| Crystal | Symmetry | Case | Functional | Remark | Result |
|---|---|---|---|---|---|
| W5Ge3 | I4/mcm | -3% (001) biaxial strain, out-of-plane dimension fixed | MACE-MPA-0 (machine-learned potential) | - | energy difference ΔE with respect to the unstrained lattice 72.03 meV/atom; direction-averaged in-plane stress σ_ip (positive for tension) -29.53 GPa |
| RbMgCuTe2 | I-4m2 | +3% uniaxial deformation along [110] | PET-OMAD-S (machine-learned potential) | - | energy difference ΔE with respect to the unstrained lattice 2.145 meV/atom; uniaxial stress (+ tensile, − compressive) 0.757 GPa |
| CrMnPt6 | P4/mmm | +2% biaxial strain in the (110) plane | PBEsol | doubtful | energy difference ΔE with respect to the unstrained lattice 15.32 meV/atom |
| Ti2NbSb | Ama2 | -2.25% biaxial strain in the (001) plane | PET-OMat-S (machine-learned potential) | - | energy difference ΔE with respect to the unstrained lattice 8.922 meV/atom; direction-averaged in-plane stress σ_ip (positive for tension) -3.753 GPa |
| Cd3Be2STe4 | Cm | +1.5% shear strain between [010] and [100] | r2SCAN | - | energy difference ΔE with respect to the unstrained lattice 0.319 meV/atom; stress in shear 0.247 GPa |
| Hf2NiCu3AlGa | P3m1 | biaxial ε_∥ = +1.5%, (0001) plane | r2SCAN | doubtful | energy difference ΔE with respect to the unstrained lattice 6.083 meV/atom |
| TaP | I41md | +1% uniaxial deformation along [001] | r2SCAN | - | energy difference ΔE with respect to the unstrained lattice 1.016 meV/atom; uniaxial stress (+ tensile, − compressive) 2.281 GPa |
| B4BiAsSb2 | Amm2 | biaxial ε_∥ = +0.8%, (001) plane | PET-OMat-S (machine-learned potential) | - | energy difference ΔE with respect to the unstrained lattice 1.395 meV/atom; direction-averaged in-plane stress σ_ip (positive for tension) 1.546 GPa |
| Ga3Al5PAs7 | Pm | uniaxially strained by +1.6% along [001], zero transverse strain | GFN1-xTB (tight binding) | - | energy difference ΔE with respect to the unstrained lattice 2.009 meV/atom; uniaxial stress (+ tensile, − compressive) 1.769 GPa |
| CaK2Se2 | P-3m1 | biaxial ε_∥ = +1.6%, (10-10) plane | r2SCAN | - | energy difference ΔE with respect to the unstrained lattice 1.565 meV/atom; direction-averaged in-plane stress σ_ip (positive for tension) 0.530 GPa |
| Mn3Ni5 | Cmmm | +1% uniaxial deformation along [010] | MEAM (force field) | doubtful: it relaxed to a cell whose proportions differ from the given one's by over 8% | energy difference ΔE with respect to the unstrained lattice 0.422 meV/atom; uniaxial stress (+ tensile, − compressive) 1.212 GPa |
| MoOs3 | Pmmn | +1.5% (100) biaxial strain, out-of-plane dimension fixed | PET-OMAD-S (machine-learned potential) | - | energy difference ΔE with respect to the unstrained lattice 16.42 meV/atom; direction-averaged in-plane stress σ_ip (positive for tension) 11.33 GPa |